crystal, symmetry, case, method, remark, result
"(0001) face of wurtzite-structure ZnO after hydroxylation, carrying 5.6 OH bridges per nm²", -, "N atom (in C2H7GaNO; bonded to 2 C and Ga, and to Zn of the surface) of the adsorbed product of the step O-Ga(NMe2)2* + H2O → O-Ga(NMe2)(OH)* + HNMe2 (earlier: Ga(NMe2)3 monomer binds at O-H and loses NMe2 as HNMe2), coverage 0.92 per nm²", PBEsol ΔSCF on r2SCAN+rVV10 geometries, "its lab check passed, but had no case like this; the slab has an unscreened polarization field; the slab's own field lowers the top's lines by roughly 0.2 eV against the substrate's; the product may have lower forms", "core-level N 1s binding energy (from the vacuum level of the adsorbate-free surface, calibrated to one measured line) 401.93 eV"
"hydroxylated m-HfO2(-111) (2.3 terminal OH nm⁻², 2.3 bridging OH nm⁻²)", -, "reaction O-AlMe(OiPr)* + H2O → O-Al(OH)(OiPr)* + CH4 (co-reactant's ligand exchange; following O-H* + AlMe2(OiPr) → O-AlMe(OiPr)* + CH4; the grafted Al is bonded to one O and one OH of the surface), 1.31 nm² cell", RPBE//r2SCAN+rVV10, r2SCAN+rVV10 missed its lab check on barriers; a higher saddle may lie on the way; the barrier may be largely the molecule's release from another site, activation barrier (from the adsorbed state) 1.87 eV; transition-state energy (relative to the separated reactants) 1.18 eV; reverse barrier (from the adsorbed products) 2.18 eV
single Fe atom adsorbed at the B step edge (triangular microfacet) of Pt(111), -, -, DFT-PBEsol, -, distance to the nearest Pt atom (at the step's foot) 2.43 Å; Bader charge (at the step's foot) 0.76 e; magnitude of its Hirshfeld spin moment (at the step's foot) 3.43 μB
monolayer MoS2 with Cl substituting for S at 8.6 per nm², -, "recoil ejection of MoCl from the surface, kick along the outward normal to the group MoCl as a whole with ligands that it shared with its neighbours, which has 3 Mo-S, 2 Mo-Cl and 2 Cl-Mo bonds to the surface and whose Mo lies 1.97 Å below the highest atom, 1.40 nm² cell at 0 K", r2SCAN molecular dynamics, not checked against measurements; it probably has to squeeze past another atom; the threshold for a recoil of one of its atoms alone could be quite different, threshold recoil energy (at which the Mo leaves as MoCl2) 12.5 eV
H interstitial close to the Si(001)/SiO2 interface, -, "0.5 Å into the Si from interface 1, bonded to 2 Si at charge +1, bonded to 1 Si at charge -1", hybrid DFT (HSE06), one site in one model; this method missed its lab check, isotropic Si-29 hyperfine coupling of the atom with the most spin (charge state 0) -243.0 MHz
a-SiO2 with OH coverage of 4.1 nm⁻², -, "C atom (in C5H5Zr; bonded to H, 2 C and Zr; one of 5 alike) of the adsorbed product of the step O-H* + (O)2Zr(C5H5)(NMe2)* → (O)3Zr(C5H5)* + HNMe2 (earlier: ZrCp(NMe2)3 binds at O-H and loses NMe2 as HNMe2, then the grafted group loses NMe2 as HNMe2 to another O-H), coverage 0.69 per nm²", PBEsol ΔSCF on r2SCAN+rVV10 geometries, "not checked against measurements; one small patch, and a learned potential made the glass; the surface is metastable, as it has a lower form; the product may have lower forms", "core-level C 1s binding-energy shift (relative to C bonded to H, 2 C and Zr in gaseous ZrCp(NMe2)3) 0.68 eV"
amorphous gallium zinc oxide with an atomic Ga:Zn ratio of 1:5, -, "Zn atom (bonded to 4 O; 3.70 Å from the defect) at interstitial H (charge +1; as a hydroxyl; nearest metals Zn at 2.3 Å, Zn at 2.3 Å, Zn at 2.5 Å, Zn at 2.6 Å and Zn at 2.6 Å)", HSE06 on r2SCAN geometries, such values missed their lab check; a learned potential made the glass, quadrupole coupling C_Q of ⁶⁷Zn 20.8 MHz
nickel silicide Ni2Si, Pnma, "Zn diffusing by the vacancy mechanism, on Ni's site, paired with a vacancy of Ni, axes b < a < c", optB86b-vdW on r2SCAN geometries, the same calculation in r2SCAN missed its lab check, activation energy of diffusion at a fixed vacancy concentration 0.98 eV